{"compound": "Ni2Si", "space_group": "Pnma", "system": "K migration by the vacancy mechanism, on Ni's site, paired with a vacancy of Ni, axes b < a < c", "method": "r2SCAN", "QTAIM (Bader) net atomic charge of K at the saddle point [e]": 0.51, "transition-state potassium magnetic moment [μ_B]": 0, "saddle-point relaxation volume [Å³]": 17.5, "closest K-Ni contact in the saddle-point configuration [angstrom]": 2.47, "closest K-Si contact in the saddle-point configuration [angstrom]": 2.63}
{"compound": "c-BN", "system": "copper substitutional on boron, charge -1, spin 1/2, about Cs symmetry, nucleus: Cu with 4 N at 1.81 to 1.82 Å, part of the defect and with the most spin", "method": "HSE06", "remark": "transition-metal guests' couplings missed their lab check; much of the isotropic part may be the PAW potential's error; the orbital term is left out, and may be large", "⁶³Cu HFC principal component of least magnitude [MHz]": -13.6, "⁶³Cu hyperfine A-tensor eigenvalue with the second-largest absolute value [MHz]": -20.6, "largest-magnitude principal value of the ⁶³Cu hyperfine tensor [MHz]": -538, "core spin-polarization contribution to A_iso(⁶³Cu) [MHz]": -165}
{"compound": "gas-phase HI activation by Ir(CH2CHCH2)(CO)3 through oxidative addition to yield IrH(CH2CHCH2)I(CO)3", "method": "transition-state theory with Eckart tunneling on ωB97M-V//ωB97X-D3(BJ)", "remark": "this method missed its lab check on rates; part of the path wasn't followed, so the barrier may be higher; may be far slower at low pressure", "log10 of the per-collision reaction probability at 100 °C in the high-pressure limit": -10.3, "log10 of the per-collision reaction probability at 200 °C in the high-pressure limit": -8.9, "log10 of the per-collision reaction probability at 300 °C in the high-pressure limit": -8.0, "log10 of the per-collision reaction probability at 400 °C in the high-pressure limit": -7.4}
{"compound": "beta-Si3N4", "system": "Ir_i, charge -2, spin 1/2, about C3h symmetry, nucleus: N with 3 Si at 1.71 to 1.78 Å, 2.98 Å from the atom with the most spin, mean of 6 alike", "method": "r²SCAN on HSE06 geometries", "remark": "this charge is never the stable one; in a test radical the isotropic part was over 25% off the all-electron value", "¹⁴N isotropic hyperfine coupling constant [MHz]": 6.99, "dipolar hyperfine coupling T of ¹⁴N (A∥ = A_iso + 2T) [MHz]": 1.87}
{"compound": "single interstitial Zr atom in a-Cu50Zr50", "system": "initially placed in the largest voids and relaxed, averaged over sites", "method": "r2SCAN", "remark": "this method missed its lab check; a learned potential made the glass; single hops understate the barrier to diffusion", "minimum migration energy for one hop [eV]": 1.23}
{"compound": "a-WO3", "system": "reaction W-O + NH3 → W-NH2 + H-O of one molecule with one W-O bond, site selected as typical, W–O distance 1.93 Å, first shell of 6 O for the attacked W and 2 W for the leaving O, W–O–W = 109°", "method": "r²SCAN on r²SCAN+rVV10 geometries", "remark": "barely checked against measurements; a learned potential made the glass; its cells are open ones, with large voids; probably about 0.2 eV too low, to judge by coupled cluster on molecules; the search is unsure in glasses with a metal; the attacked bond doesn't fully break", "TS energy (relative to the isolated molecule and bare glass) [eV]": 0.82, "ΔE‡ relative to the molecule's lowest minimum beside the bond [eV]": 1.41}
{"compound": "α-quartz SiO2(10-10) with 7.6 vicinal silanols per nm²", "system": "reaction O-H* + InMe3 → O-InMe2* + CH4 (first ligand exchange), 1.31 nm² cell", "method": "transition-state theory on r²SCAN+rVV10", "remark": "this method missed its lab check on barriers", "base-10 logarithm of the per-site rate (s⁻¹, per free site) of barrier crossing from the gas at 1 Torr and 200 °C": 4.4, "base-10 logarithm of the per-site rate (s⁻¹, per free site) of barrier crossing from the gas at 1 Torr and 300 °C": 3.5, "base-10 logarithm of the per-site rate (s⁻¹, per free site) of barrier crossing from the gas at 1 Torr and 400 °C": 3.0, "log10 of the rate coefficient in s⁻¹ for crossing the barrier out of the adsorbed state at 100 °C": 8.6, "log10 of the rate coefficient in s⁻¹ for crossing the barrier out of the adsorbed state at 200 °C": 9.4, "log10 of the rate coefficient in s⁻¹ for crossing the barrier out of the adsorbed state at 300 °C": 9.9}
{"compound": "a (110) superlattice of perovskite BaTiO3 and BaSnO3", "system": "3 and 1 cation planes in turn, stress-free, space group Pmm2, pseudocubic axes a ≤ b", "method": "LDA", "remark": "the same calculation in r2SCAN+rVV10 missed its lab check; the cell is polar, so this may be a frozen ferroelectric's response", "soft TO mode frequency for E ∥ a [1/cm]": 83, "soft-mode wavenumber along b [1/cm]": 83, "soft TO mode frequency for E ∥ c [1/cm]": 145, "fraction of the a-axis ionic permittivity due to the soft mode": 0.14, "soft-mode fraction of the ionic dielectric constant along b": 0.14, "soft-mode dielectric strength normalised to the sum over all polar phonons (E ∥ c)": 0.15}
{"compound": "a-Ti45Si30O25", "system": "quenched from the melt", "method": "LDA on PBEsol geometries", "remark": "a learned potential made the glass", "Fermi-level density of states [states/(eV atom)]": 0.59}
{"compound": "(111) face of bare nickel", "system": "ordered monolayer of the carboxylic acid C5H10O2 (R-COOH → RCOO* + ½ H2, R = butyl), 4.81 × 10¹⁴ molecules/cm², 1 per cell", "method": "rev-vdW-DF2", "remark": "not checked against measurements; uncertain by about 0.2 μB", "adsorbate-induced shift in the spin moment of the FM slab [μB per molecule]": 0.2}
{"compound": "TaN", "space_group": "#187", "system": "suspended (0001)-oriented film, 1.3 nm in thickness,, 9-atomic-layer slab, Ta termination on both surfaces, ordered F overlayer adsorbed on the upper one at a coverage of 6.7 atoms/nm², 300 K, current ∥ [11-20]", "method": "r2SCAN", "remark": "not checked against measurements; a slightly lower magnetic state may exist; for the clean film: magnetic here, unlike the bulk, perhaps spuriously; for the clean film: functionals differ widely on its moments; for the clean film: not relaxed again in its lowest spin state; for the clean film: another spin state competes", "ballistic conductance ratio G/G_clean (same crystallographic direction)": 0.805}
{"compound": "Y,Mo-codoped polar orthorhombic HfO2 (Pca2₁) with 6.25% Y and 3.12% Mo on the cation sites", "system": "at zero stress, single quasirandom Hf29Y2MoO64 supercell without domain walls, tensor axes: 1 long axis, 3 along P (P = 0 in fluorite)", "method": "PBEsol", "remark": "not checked against measurements", "stiffness tensor element c44 [GPa]": 87, "stiffness tensor element c55 [GPa]": 85, "stiffness tensor element c66 [GPa]": 124}
{"compound": "monoclinic HfO2", "space_group": "P21/c", "system": "La on Hf's site next to interstitial Cu, charge -1, spin 1/2, about C1 symmetry, nucleus: Hf with 7 O at 2.08 to 2.25 Å and 1 Cu at 2.59 Å, 2.59 Å from the atom with the most spin", "method": "HSE06", "remark": "hardly checked against measurements for such a metal; this charge is never the stable one; the orbital term is left out, and may be large; the isotropic part lacks core polarization", "¹⁷⁷Hf Fermi contact hyperfine interaction [MHz]": 16.9, "axial part (A∥ − A_iso)/2 of the ¹⁷⁷Hf hyperfine tensor [MHz]": 6.39}
{"compound": "clean (111) surface of aluminum", "system": "C atom (in C4F4; bonded to C, and to 3 Al of the surface) of reacted hexafluorobutadiene (split into 2 × F (on Al) and C4F4 (on Al)), surface coverage 0.91 nm⁻²", "method": "RPBE ΔSCF on r²SCAN+rVV10 geometries", "remark": "its lab check passed, but had no case like this; other products may be lower", "BE(C 1s) relative to the Fermi edge with single-line experimental calibration [eV]": 282.46}
{"compound": "NbB2", "space_group": "P6/mmm", "system": "Al migration by the interstitial mechanism", "method": "PBEsol on r²SCAN geometries", "remark": "not checked against measurements", "Em in the (001) plane [eV]": 3.45, "upper bound on the 3D migration barrier [eV]": 3.75, "formation energy of the highest transition state for Al migration, referenced to bulk Al [eV]": 11.66, "relative energy of the true interstitial configuration, referenced to the most stable configuration with the atom on a host site [eV]": 3.53, "Em for the direct interstitial mechanism, solute never residing on a host site [eV]": -0.08}
{"compound": "amorphous oxide of In and Zn in the atomic ratio 1:3", "system": "O atom (neighbours Zn at 1.92 Å (which has 3 O), Zn at 2.01 Å (4 O), Zn at 2.05 Å (4 O), Zn at 2.07 Å (6 O); 2.24 Å from the defect) at an O vacancy with one H 3.2 Å away (charge -1; as H on metal; the missing O was bonded to 4 Zn; the metals nearest to the vacant site are Zn at 1.5 Å, Zn at 1.6 Å, Zn at 2.0 Å, Zn at 2.7 Å and Zn at 3.2 Å)", "method": "LAK ΔSCF on r²SCAN geometries", "remark": "not checked against measurements; a learned potential made the glass; it may ionize in a larger cell; metals trap two of the electrons, and in HSE06 such forms are almost never as stable as charge +1; without the cell's charged background, about 0.2 eV higher per unit of positive charge", "O 1s BE shift vs. mean O BE of the defect-free film [eV]": -0.67}